First-principles data

At the detailed balance with unit sticking on r²SCAN+rVV10//rev-vdW-DF2 level, C2H6/C54-TiSi2(111) (Si-terminated) (remark: the same calculation in rev-vdW-DF2 missed its lab check on binding energies) shows a log10 of the desorption rate constant in s⁻¹ (200 °C) of 11.9, a log10 of the desorption rate constant in s⁻¹ (300 °C) of 12.1 and a log10 of the desorption rate constant in s⁻¹ (400 °C) of 12.2.
According to r²SCAN+rVV10, the reaction C2H3O2* + H2 → AcOH + H* at a full inhibitor layer of acetic acid (bound by AcOH + OH* → C2H3O2* + H2O; 4.1 per nm²) on amorphous TiO2 with 4.1 OH per nm² (1.46 nm² cell) (remark: this method missed its lab check on layers' densities and losses; one patch of a glass that a learned potential made) has a reaction energy (from the separated reactants to the adsorbed products) of 1.14 eV, a reaction energy (from the separated reactants to the separated products) of 2.29 eV and a desorption energy of the gaseous product of 1.15 eV.
At the TASK on r²SCAN geometries level, ZnO (P63mc) with Br on 2.78% of the O sites (1.2×10²¹ cm⁻³) (periodic array of neutral dopants, at the undoped r2SCAN lattice, no spin-orbit coupling) (remark: not checked against measurements) shows a band velocity relative to the undoped band's (corrected for the array's band folding, at the Fermi surface) of 1, a spectral weight kept by the unfolded band (at the Fermi surface) of 96 %, a share of the band on Br (at the Fermi surface) of 1.1 % and a share of the band on the replaced atom before doping (at the Fermi surface) of 1.5 %.
At the optB88-vdW//rev-vdW-DF2 level, the cyclo[C(C)CHCHCHCHCH] surface species on molybdenum (110) (remark: the same calculation in rev-vdW-DF2 missed its lab check) shows a formation energy (against CH4(g) and H2(g)) of 5.43 eV.
At the r²SCAN+rVV10 with HSE06 band edges level, Y on W's site in 2H-WS2 in P63/mmc (remark: this method missed its lab check) shows a highest stable charge of 0.00 e.
According to DD-PBE0 on r²SCAN+rVV10 geometries, a rutile TiO2 supercell (8 formula units) with 1 Al and 1 Ta substituting for Ti atoms (lowest arrangement found, (110) film at -2% biaxial strain, space group Cm) (remark: not checked against measurements; for one orientation of the dopants) has a calculated band gap of 3.44 eV.
According to HSE06-D3(BJ)//r²SCAN+rVV10, the reaction Al(PMe3)* + 3 F* → Al vacancy + AlF3(PMe3)(g) at a top Al atom (originally bonded to 3 F and 3 O) on fluorinated alpha-Al2O3(0001), 10.2 F/nm² (in a rebuilt form of the surface, 1.37 nm² cell) (remark: not checked against measurements; a state may be metastable; the starting site has a lower form; the surface has many rebuilt forms, and lower ones may exist) has a desorption energy of the etch product of 5.12 eV.
According to B2GP-PLYP-D3(BJ)//ωB97X-D3(BJ), the gas-phase dissociative electron attachment e⁻ + GaMe(NEt2) → GaMe + NEt2⁻ (remark: not checked against measurements) has a thermochemical threshold energy at 0 K of 0.94 eV.